Calculated properties

With rev-vdW-DF2, we obtain for Sn_Si defect 4.6 Å beneath the Si/Ti-terminated (131) surface of C54 TiSi2 (a < b < c setting) (remark: this method missed its lab check on pure metals) a substitution energy (Sn taken from solid α-Sn, Si returned to solid Si) of 1.29 eV.

Calculations on Nb in place of one Ru atom 2.3 Å below the Ru(10-11) surface with RPBE on rescaled rev-vdW-DF2 geometries (remark: the same calculation in rev-vdW-DF2 missed its lab check on pure metals) yield a substitution energy (Nb taken from solid Nb, Ru returned to solid Ru) of -0.87 eV and a segregation energy (from the like site 4.4 Å deep, negative if this site is favored) of -0.28 eV.